First-principles data

r²SCAN gives substitutional Co on the Rh site in BaRhZn2 [R3m, rhombohedral] (1-in-8 replacement) an average DOS within approximately ±0.4 eV of the Fermi level of 0.524 states/eV per atom.
LDA gives a (010)-oriented Rb2H2Te surface [C2/c, monoclinic] (t_film = 5.9 Å) an E_vac − E_CBM of 1.48 eV.
r²SCAN gives substitutional Pd on the Au site in WPt6Au [P4/mmm, tetragonal] (1-in-4 replacement) a unit cell dimension a of 3.967 Å, a length of lattice vector c of 7.855 Å, an average distance from the impurity site to the 12 nearest atoms of 2.824 Å and a relative change in volume per atom of -0.532 %.
r2SCAN+rVV10 predicts that the (110) surface of Mn2FeSn [F-43m] (6.3 Å film) has an average DOS within approximately ±0.2 eV of the Fermi level of 0.535 states/eV per atom, a spin polarisation of the electronic states near the Fermi level of -17.02 % and a largest single-site spin moment (m_max) of 4.060 Bohr magnetons.
HSE06 gives KGaTe2 [C2/m, monoclinic] a theoretical band gap E_g of 0.31 eV.
optB88-vdW gives substitutional Al on the Ga site in Ba2GaSn6 [Fm-3m, cubic] (1-in-4 replacement) (remark: doubtful: it includes the strain energy of another functional's geometry) a substitution energy E_sub of 0.31 eV.
r²SCAN gives Rh4Ni [C2/m, monoclinic] (remark: doubtful) a bulk modulus B_0 of 262 GPa.
r²SCAN predicts that a neutral Hf vacancy (site 2 of 2) in TiHf2NbC4 [P2/m] (32-atom cell, from the pure elements) has an E_f of 7.70 eV.
HSE06 gives a neutral missing Ti atom (site 2 of 3) in Ti5Te [Cmmm, orthorhombic] (36-atom supercell, Ti-rich conditions) (remark: doubtful: it includes the strain energy of another functional's geometry) an E_f of 2.13 eV.
PBEsol predicts that a neutral native Ir interstitial in ordered Ba0.5Ca0.5IrN [P-4m2, tetragonal] (24-atom cell, chemical potentials of the pure elements) (remark: doubtful) has an E_f of 3.32 eV.
r2SCAN+SOC predicts that NbPt12Al3 [P4/mmm, tetragonal] has an average DOS within approximately ±0.4 eV of the Fermi level of 0.438 states/eV per atom.
PBEsol+DMFT predicts that Zn substituting for In in Ti4InSnC2 [P-6m2] (1 in 4) has a highest long-lived on-site d-electron moment in the paramagnetic (PM) phase of 0.087 Bohr magnetons and a maximum equal-time d-shell moment of 1.580 Bohr magnetons.
r²SCAN predicts that a (11-20)-oriented Ba2SrSb2 surface [P-3m1, trigonal] (t_film = 8.6 Å) has an ionization potential (IP) of 3.14 eV.
PBEsol predicts that substitutional Sb on the P site in Nb5Si2P [Fmmm, orthorhombic] (1-in-4 replacement) has an average DOS within approximately ±0.4 eV of the Fermi level of 0.527 states/eV per atom.
HSE06 gives a (100)-oriented β-WP2 surface (t_film = 6.3 Å) (remark: doubtful: it includes the strain energy of another functional's geometry) a surface energy of 2.69 J/m².
MACE-MPA-0 (machine-learned potential) predicts that V9Ir [C2/m, monoclinic] (remark: without LO-TO splitting) has a maximum zone-center phonon frequency (no LO-TO splitting) of 259 cm⁻¹.
SOGGA gives substitutional O on the As site in NiAs-type AlAs [P63/mmc, hexagonal] (1-in-18 replacement) an average DOS within approximately ±0.4 eV of the Fermi level of 0.195 states/eV per atom.
HSE06 predicts that substitutional Se on the O site (site 1 of 3) in K4V2O7 [C2/m, monoclinic] (14.3% Se substitution) (remark: doubtful) has a unit cell dimension a of 10.30 Å.
r2SCAN+rVV10 gives a neutral Co vacancy in Nb2IrCo3 [P63/mmc] (36-atom cell) (remark: doubtful: the cells may be in different spin or electronic states, so their differences needn't come from the stated change) an average DOS within approximately ±0.4 eV of the Fermi level of 1.121 states/eV per atom and a net spin magnetization integrated over the cell of 27.36 Bohr magnetons.
PBEsol gives a thin (11-20)-oriented layer of TaCo2NiSi5 (thickness ≈ 8 Å, indices referred to the ordered cell, Ru substituted for the outermost Co) an average DOS within approximately ±0.2 eV of the Fermi level of 0.502 states/eV per atom.
LDA gives a (10-11)-oriented VMo6 surface [R-3m, rhombohedral] (t_film = 7.5 Å) a work function of 4.50 eV.
r2SCAN+D3(BJ) gives substitutional Ga on the Hg site in cinnabar (HgS) (1-in-12 replacement) a unit cell dimension a of 4.070 Å, a length of lattice vector c of 9.580 Å, an average distance from the impurity site to the 2 nearest atoms of 2.270 Å and a relative change in volume per atom of -3.488 %.
LDA gives neutral H in an interstitial position in CuAsO4 [I-4, tetragonal] (periodic cell with 24 atoms) (remark: doubtful: the run may have ended in a false, metastable or unconverged electronic or spin state) a net spin magnetization integrated over the cell of 0.000 Bohr magnetons and a largest single-site spin moment (m_max) of 0.000 Bohr magnetons.
HSE06 predicts that substitutional Ca on the Sr site (site 1 of 2) in Sr8Sb5Te [I-4, tetragonal] (1-in-16 replacement) has an average DOS within approximately ±0.4 eV of the Fermi level of 0.487 states/eV per atom.